{"compound": "pristine anatase TiO₂(101)", "system": "ordered monolayer of the phosphonic acid C11H25O4P (R-PO(OH)2 → RPO3H* + H*, R = 11-hydroxyundecyl, H* on a surface anion)", "method": "optB88-vdW on rev-vdW-DF2 geometries", "remark": "not checked against measurements; a small difference, which magnifies errors; at one density or more, protons moved, so the layer isn't quite the equation's product", "ΔE per added molecule (3.45 → 5.17 molecules/nm², ΔE < 0 favorable) [eV]": -3.0}
{"compound": "3C-SiC", "space_group": "F-43m", "system": "Hf substituting for Si, defect charge q = 0, n_def = 1 × 10^20 cm^-3, T = 300 K, RTA solution", "method": "HSE06 (partly with r2SCAN force constants) + T-matrix and Boltzmann transport", "remark": "the same calculation in r2SCAN missed its lab check; from a small supercell, whose images affect the defect strongly", "upper cutoff frequency for 50% of the cumulative phonon thermal conductivity [THz]": 6.4, "phonon mean free path at 50% cumulative thermal conductivity [nm]": 76}